Calculated properties

HSE12 gives Au₂Ag₄NaRbS₄ (#12) an effective mass of electrons of 0.39 m_0. PBEsol predicts that TaScN₂O (#26) has an effective mass of electrons of 0.71 m_0. r2SCAN+rVV10+SOC predicts that InTlCaBr₂Cl₂ (#8) has an effective mass of electrons of 0.56 m_0. PBEsol predicts that TcBa₂H₇ (#8) (remark: doubtful) has an effective mass of electrons of 0.86 m_0. HSE06 gives Zn₃HgS₃Te (#156) an effective mass of electrons of 0.15 m_0. r2SCAN+D3(BJ) predicts that LuFrS₂ (#194) has an effective mass of electrons of 0.43 m_0. optB88-vdW predicts that BaAg2F8 (I422) (remark: doubtful) has an effective mass of electrons of 4.81 m_0. PBEsol predicts that CsAlTe2 (C2/c) has an effective mass of electrons of 0.76 m_0. HSE06 predicts that GaScCu₂S₄ (#82) has an effective mass of electrons of 0.75 m_0. r2SCAN predicts that Na2InBiCl6 (R3) (remark: doubtful) has an effective mass of electrons of 1.82 m_0. LDA predicts that OsBeGe (#107) has an effective mass of electrons of 0.47 m_0. MN12-L predicts that ScGaAlN3 (I4mm) (remark: doubtful) has an effective mass of electrons of 0.34 m_0. r2SCAN+rVV10+SOC predicts that Al₂Au₂SeS₃ (#6) has an effective mass of electrons of 0.36 m_0. r2SCAN gives Mg₂NaRbAs₂ (#99) an effective mass of electrons of 0.17 m_0. r2SCAN gives SrBa₃O₃ (#160) an effective mass of electrons of 0.36 m_0. r2SCAN predicts that HfLuNO₂ (#24) has an effective mass of electrons of 0.51 m_0. PBEsol predicts that RbLaSSe (R3m) has an effective mass of electrons of 0.63 m_0. SG4 gives AlRbS₂ (#40) an effective mass of electrons of 0.37 m_0. PBEsol predicts that WSrCd₂O₆ (#12) has an effective mass of electrons of 0.60 m_0. PBEsol+D3 gives Zn₃BeSe₂STe (#8) an effective mass of electrons of 0.16 m_0. HSE06 predicts that YSi2TaO8 (I-4m2) has an effective mass of electrons of 1.94 m_0. r2SCAN+SOC predicts that Al₅N₂PAs₂ (#8) (remark: doubtful) has an effective mass of electrons of 0.38 m_0. r2SCAN predicts that Al₃GaIn₄Sb₈ (#119) has an effective mass of electrons of 0.05 m_0. PBEsol gives ZnHgIn2F10 (P-1) an effective mass of electrons of 0.46 m_0. EV93 gives MnK₂Cl₄Br₂ (#139) an effective mass of electrons of 0.86 m_0. r2SCAN predicts that HfCu₂Ba₂Se₄S (#8) has an effective mass of electrons of 0.43 m_0. PBEsol predicts that ZnSrBaB₂O₆ (#8) has an effective mass of electrons of 0.49 m_0. r2SCAN predicts that Mg2SnGeO6 (R3) has an effective mass of electrons of 0.33 m_0. r2SCAN+D3(BJ) gives InSr₂O₃Cl (#129) an effective mass of electrons of 0.37 m_0. PBEsol predicts that HfKCsF₆ (#149) has an effective mass of electrons of 0.59 m_0. r2SCAN+rVV10 predicts that Hg₂Zn₂SeS₃ (#1) has an effective mass of electrons of 0.15 m_0. MS-PBEl predicts that Ga3PAsSb (Imm2) has an effective mass of electrons of 0.04 m_0.